DFT results

PET-OMat-S (machine-learned potential) gives HfTi5C3N3 in Pm, No. 6 (+1.5% [001]/[010] shear strain) an energy difference ΔE with respect to the unstrained lattice of 1.268 meV/atom and a shear stress of 2.655 GPa. rigid-ion Morse (force field) predicts that ordered Sn0.5Ge0.5O2 in I4_1md, No. 109 (under biaxial strain of +3% in the (001) plane, other dimensions fixed) has an energy difference ΔE with respect to the unstrained lattice of 28.09 meV/atom and a direction-averaged in-plane stress σ_ip (positive for tension) of 12.72 GPa. DFT (r2SCAN) gives InGaO3 in R3c, No. 161 (uniaxial strain ∥ [0001]: +3%) an energy difference ΔE with respect to the unstrained lattice of 6.366 meV/atom and a σ_uniaxial (tensile > 0) of 6.213 GPa. SevenNet-0 (machine-learned potential) gives a 2D form of HfPtS2Se2 (biaxial in-plane strain ε = +0.8%) an energy difference ΔE with respect to the unstrained lattice of 0.744 meV/atom and an average in-plane stress (tensile positive) of 0.384 N/m. vdW-DF2 gives zinc-blende GaSb (biaxially strained by +1.5% in the (001) plane) an energy difference ΔE with respect to the unstrained lattice of 2.596 meV/atom and a direction-averaged in-plane stress σ_ip (positive for tension) of 0.814 GPa. GFN1-xTB (tight binding) gives beta-V2N in P-31m (+1% uniaxial strain along [11-20], other dimensions held) an energy difference ΔE with respect to the unstrained lattice of 1.154 meV/atom and a σ_uniaxial (tensile > 0) of 2.226 GPa. DFT (PBE) gives GaAlN2 in P3m1 (-1% biaxial strain in the (11-20) plane) an energy difference ΔE with respect to the unstrained lattice of 2.981 meV/atom and a direction-averaged in-plane stress σ_ip (positive for tension) of -3.827 GPa. PBE+D3(BJ) predicts that TiMo3S8 in P-6m2, No. 187 (biaxially strained by -1% in the (0001) plane) has an energy difference ΔE with respect to the unstrained lattice of 3.168 meV/atom and a direction-averaged in-plane stress σ_ip (positive for tension) of -2.728 GPa. DFT (PBEsol) gives SnGe5Se6 in Pm, No. 6 (biaxially strained by +0.5% in the (001) plane) an energy difference ΔE with respect to the unstrained lattice of 0.480 meV/atom and a direction-averaged in-plane stress σ_ip (positive for tension) of 0.652 GPa. PET-OMat-S (machine-learned potential) predicts that ordered Ta0.5Nb0.5MoCo6 in P-6m2, No. 187 (biaxially strained by -0.5% in the (0001) plane) has an energy difference ΔE with respect to the unstrained lattice of 0.916 meV/atom and a direction-averaged in-plane stress σ_ip (positive for tension) of -2.520 GPa. DFT (LDA) gives PbCd3Se4 in Cm, No. 8 (under biaxial strain of +2.4% in the (100) plane, other dimensions fixed) (remark: doubtful) an energy difference ΔE with respect to the unstrained lattice of 8.378 meV/atom. PET-OMAD-S+D3(BJ) (machine-learned potential) gives Cd4Zn2Se3Te3 in Cm, No. 8 (uniaxial ε_[010] = -3.6%, ε_⊥ = 0) an energy difference ΔE with respect to the unstrained lattice of 8.830 meV/atom and a σ_uniaxial (tensile > 0) of -2.843 GPa. PET-OMAD-S (machine-learned potential) predicts that Ga2AlP2As in P3m1 (-3.6% biaxial strain in the (0001) plane, other dimensions held) has an energy difference ΔE with respect to the unstrained lattice of 34.44 meV/atom and a direction-averaged in-plane stress σ_ip (positive for tension) of -7.878 GPa. SevenNet-0 (machine-learned potential) predicts that Ni3GeSi2 in Pm, No. 6 (uniaxial strain ∥ [001]: +2%) has an energy difference ΔE with respect to the unstrained lattice of 0.523 meV/atom and a σ_uniaxial (tensile > 0) of 0.709 GPa. DFT (r2SCAN) gives CdSnO3 in R32, No. 155 (biaxially strained by +3% in the (0001) plane) an energy difference ΔE with respect to the unstrained lattice of 21.81 meV/atom and a direction-averaged in-plane stress σ_ip (positive for tension) of 8.849 GPa. SevenNet-0+D3(BJ) (machine-learned potential) predicts that W4Se5Te3 in Cm (+1.6% biaxial strain in the (100) plane) has an energy difference ΔE with respect to the unstrained lattice of 6.201 meV/atom and a direction-averaged in-plane stress σ_ip (positive for tension) of 2.782 GPa. PET-OMat-S (machine-learned potential) predicts that CrMn2Ni3P3 in Amm2, No. 38 (biaxially strained by -2% in the (010) plane) has an energy difference ΔE with respect to the unstrained lattice of 7.256 meV/atom and a direction-averaged in-plane stress σ_ip (positive for tension) of -5.192 GPa. PET-MAD-S 1.6+D3(BJ) (machine-learned potential) gives CaNb2O6 in Pbcn (+1.5% biaxial strain in the (001) plane) an energy difference ΔE with respect to the unstrained lattice of 2.787 meV/atom and a direction-averaged in-plane stress σ_ip (positive for tension) of 2.290 GPa. rigid-ion Morse (force field) gives Sc2GeSiO7 in Cm (-1.5% biaxial strain in the (001) plane) an energy difference ΔE with respect to the unstrained lattice of 3.684 meV/atom and a direction-averaged in-plane stress σ_ip (positive for tension) of -3.323 GPa. MACE-MPA-0 (machine-learned potential) predicts that Fe2PtNi in Pmmm, No. 47 (biaxially strained by +0.8% in the (010) plane) has an energy difference ΔE with respect to the unstrained lattice of 1.014 meV/atom and a direction-averaged in-plane stress σ_ip (positive for tension) of 1.571 GPa. SevenNet-0 (machine-learned potential) predicts that ordered Mg0.375Cd0.125Zn0.5O in Pm, No. 6 (biaxially strained by +2.4% in the (001) plane) has an energy difference ΔE with respect to the unstrained lattice of 7.528 meV/atom and a direction-averaged in-plane stress σ_ip (positive for tension) of 3.902 GPa. rev-vdW-DF2 gives h-BN (uniaxial ε_[11-20] = +2.4%, ε_⊥ = 0) an energy difference ΔE with respect to the unstrained lattice of 13.39 meV/atom and a σ_uniaxial (tensile > 0) of 19.87 GPa. PET-MAD-S 1.6 (machine-learned potential) predicts that WCu in P4/nmm, No. 129 (biaxially strained by -1.6% in the (100) plane) has an energy difference ΔE with respect to the unstrained lattice of 6.805 meV/atom and a direction-averaged in-plane stress σ_ip (positive for tension) of -4.875 GPa. EDIP (force field) predicts that 33R-SiC in R3m, No. 160 (uniaxial strain ∥ [1-100]: -1%) has an energy difference ΔE with respect to the unstrained lattice of 1.260 meV/atom and a σ_uniaxial (tensile > 0) of -3.894 GPa. DFT (PBE) predicts that γ′-Fe4C (under biaxial strain of +3% in the (001) plane, other dimensions fixed) (remark: doubtful) has an energy difference ΔE with respect to the unstrained lattice of 26.28 meV/atom. DFT (LDA) gives ordered Ga1.5Al1.5NP2 in Cm, No. 8 (biaxially strained by -0.8% in the (010) plane) an energy difference ΔE with respect to the unstrained lattice of 1.463 meV/atom and a direction-averaged in-plane stress σ_ip (positive for tension) of -1.711 GPa. rev-vdW-DF2 gives PdSeS in Pca2_1, No. 29 (under biaxial strain of +1.6% in the (001) plane, other dimensions fixed) (remark: doubtful) an energy difference ΔE with respect to the unstrained lattice of 5.912 meV/atom. DFT (PBEsol) predicts that InGaNAs in P3m1, No. 156 (biaxially strained by +2.4% in the (0001) plane) (remark: doubtful) has an energy difference ΔE with respect to the unstrained lattice of 5.458 meV/atom. PET-OMat-S (machine-learned potential) predicts that WN in P6_3/mmc, No. 194 (biaxially strained by -3% in the (0001) plane) has an energy difference ΔE with respect to the unstrained lattice of 48.06 meV/atom and a direction-averaged in-plane stress σ_ip (positive for tension) of -26.74 GPa. PET-OMAD-S+D3(BJ) (machine-learned potential) gives InAl2GaO6 in R3 (+1% biaxial strain in the (0001) plane) an energy difference ΔE with respect to the unstrained lattice of 2.743 meV/atom and a direction-averaged in-plane stress σ_ip (positive for tension) of 4.578 GPa. GFN1-xTB (tight binding) gives a sheet of MoSSe (+2% biaxial strain in its plane) an energy difference ΔE with respect to the unstrained lattice of 7.619 meV/atom and an average in-plane stress (tensile positive) of 1.868 N/m. PET-OMat-S+D3(BJ) (machine-learned potential) predicts that SnPtS4 in C2/m (+1.5% uniaxial strain along [001]) has an energy difference ΔE with respect to the unstrained lattice of 1.869 meV/atom and a σ_uniaxial (tensile > 0) of 1.929 GPa.